First-principles data

When an isolated pair of neutral F and Cr atoms (lowest electronic state found, spin-unrestricted) is calculated with scalar-relativistic ωB97M-V (remark: unlike r2SCAN's), the net number of unpaired electrons at 1.1 Å is 1.
We ran ωB97M-V//ωB97X-D3(BJ) on the gas-phase dissociative ionization e⁻ + SnCl4(py) → SnCl4⁺ + pyridine + 2 e⁻ (py: pyridine) (remark: not checked against measurements) and found that its reaction threshold energy from thermochemistry at 0 K is 11.93 eV.
We ran r2SCAN+rVV10 with PBEsol's Born charges and ε∞ on rutile-type TiO$_{2}$ with 2 substitutional Lu on the Ti sublattice and 1 vacancy on the O sublattice per 12-formula-unit cell (lowest arrangement found, stress-free, space group Pm, the ideal rutile cell's axes a ≤ b, single domain at 0 K and fixed strain) (remark: this method missed its lab check; the rutile cell can't hold a distortion that may lower it; the cell is polar, so this may be a frozen ferroelectric's response; undoped rutile TiO2 comes out much too soft) and found that its lowest principal value of the static dielectric constant κ is 25.3, its principal static dielectric constant ε$_{2}$ (ε$_{1}$ ≤ ε$_{2}$ ≤ ε$_{3}$) is 55.5 and its largest eigenvalue of the static dielectric tensor is 61.7.
When an O atom (bonded to 2 In, 1 Ga and 1 Zn; 3.95 Å from the defect) at interstitial H (charge -1; as a hydroxyl; nearest metals Zn at 2.4 Å, Ga at 2.9 Å, In at 2.9 Å, In at 2.9 Å and In at 3.0 Å) in amorphous In-Ga-Zn oxide (In:Ga:Zn = 2:1:1) is calculated with HSE06 on r2SCAN geometries (remark: such values missed their lab check; a learned potential made the glass; it may ionize in a larger cell; metals trap two of the electrons, and in HSE06 such forms are almost never as stable as charge +1; the sign means little, as η is near 1), the ¹⁷O quadrupolar coupling constant C_Q is 2.22 MHz.
We ran ωB97X-D3(BJ) on gaseous MgMeCl (name: chloro(methyl)magnesium) and found that its interatomic distance d(Mg-C) is 2.066 Å, its interatomic distance d(Mg-Cl) is 2.191 Å and its angle C-Mg-Cl is 180 degrees.
We ran r2SCAN+rVV10 on Mo on W's site beside a vacancy of S in free-standing monolayer 2H-WS2 (remark: not checked against measurements) and found that its formation energy when neutral (from bcc Mo, bcc W and α-S) is 2.84 eV.
We ran DD-PBE0 on HSE06 geometries on $\mathrm{Mg_{Ti}}$ in rutile titanium dioxide (spin-1/2 center with charge -1, near-Cs symmetry) (remark: this charge is never the stable one) and found that its integrated spin density summed over all Mg sites is 0.00 electrons, its integrated spin density summed over all O sites is 1.06 electrons and its integrated spin density summed over all Ti sites is -0.06 electrons.
We ran r2SCAN+rVV10//rev-vdW-DF2 on the reaction Ru(cymene)(chd)* → Ru(cyclo[C(CH(CH3)2)CHCHC(CH2)CHCH])(chd)* + H* on Ru(0001) precovered with 3.8 NH per nm² (1.59 nm² cell, chd: 1,3-cyclohexadiene, cymene: p-cymene) (remark: the same calculation in rev-vdW-DF2 missed its lab check on clean surfaces' barriers) and found that its energy barrier for the surface reaction from the adsorbed initial state is 0.20 eV.
We ran HSE06 ΔSCF on r2SCAN geometries on an O atom (neighbours Ga at 1.90 Å (which has 4 O), In at 2.11 Å (5 O), In at 2.25 Å (6 O), In at 2.33 Å (6 O)) in amorphous indium-gallium oxide (3:1 In:Ga) (quenched structure 3, no defects) (remark: not checked against measurements; a learned potential made the glass) and found that its E$_{B}$(O 1s) − ⟨E$_{B}$(O 1s, defect-free film)⟩ is 0.49 eV.
We ran B2GP-PLYP-D3(BJ)//ωB97X-D3(BJ) on the process GaCl(OH$_{2}$)(g) + e⁻ → Ga(OH$_{2}$)(g) + Cl⁺(g) + 2e⁻ (remark: not checked against measurements) and found that its reaction threshold energy from thermochemistry at 0 K is 17.73 eV.
We ran HSE06 on r2SCAN geometries on an O atom (neighbours In at 2.20 Å (which has 5 O), In at 2.21 Å (4 O), In at 2.24 Å (5 O), In at 2.27 Å (5 O); 2.66 Å from the defect) at an O vacancy (charge +1; the missing O was bonded to 4 In; nearest metals In at 2.0 Å, In at 2.3 Å, In at 2.4 Å, In at 2.8 Å and In at 4.0 Å) in amorphous In$_{2}$O$_{3}$ (remark: a learned potential made the glass; it may ionize in a larger cell; this form is never the stable one in HSE06) and found that its s-channel spin population in the atom's projector augmented-wave sphere is 0.009 electrons and its p-electron spin moment of the atom within its PAW sphere is 0.047 electrons.
We ran PBE0-D3(BJ)//ωB97X-D3(BJ) on gaseous CuCl(NMe3) (name: chloro(trimethylamine)copper) (remark: not checked against measurements; the ion is at best metastable; a dipole-bound anion wouldn't show in this basis) and found that its electron affinity (adiabatic) is -0.36 eV.